Calculated properties

Within r²SCAN, NaPd3Hg5 in P4/nmm is found to have an elastic shear modulus of 13 GPa and a modulus of elasticity in tension of 35 GPa.

Within r²SCAN, LaCo3O6 in Cmcm is found to have an elastic shear modulus of 75 GPa and a modulus of elasticity in tension of 194 GPa.

HfZr3Tl2C2 in P3m1 was studied in r²SCAN, where its elastic shear modulus equals 85 GPa and its modulus of elasticity in tension equals 208 GPa.

Within r²SCAN+rVV10, BeCd2ZnAs8 in #1 is found to have an elastic shear modulus of 30 GPa and a modulus of elasticity in tension of 77 GPa.